DFT results

## GeSnO$_{3}$ (space group R-3)
GGA-PBEsol results
bulk modulus: 34 GPa

## AgBaSb (space group P-6m2)
GGA-PBEsol results
bulk modulus: 46 GPa

## Zn$_{2}$Cu$_{2}$Ca (space group I4/mmm)
GGA-PBEsol results
bulk modulus: 75 GPa

## SnPtPd$_{2}$ (space group P4/mmm)
MACE-MPA-0 (machine-learned potential) results
bulk modulus: 164 GPa

## WVNb (space group P3m1)
MACE-MPA-0 (machine-learned potential) results
bulk modulus: 236 GPa

## TiAgRbF$_{6}$ (space group P312)
GGA-PBEsol results
bulk modulus: 22 GPa

## Ru$_{3}$V (space group Pm-3m)
HISS results
bulk modulus: 341 GPa

## BiPb$_{2}$Sr (space group P4/mmm)
PET-MAD-S 1.6 (machine-learned potential) results
bulk modulus: 39 GPa

## LuLiTe$_{2}$ (space group P3m1)
PET-OMat-S (machine-learned potential) results
bulk modulus: 30 GPa

## MoNi3 (space group P63/mmc)
SevenNet-0 (machine-learned potential) results
bulk modulus: 210 GPa

## ZnCoRhTa (space group I-4m2)
GGA-PBEsol results
bulk modulus: 235 GPa

## Mg2VO3 (space group Immm)
PET-OMat-S (machine-learned potential) results
bulk modulus: 152 GPa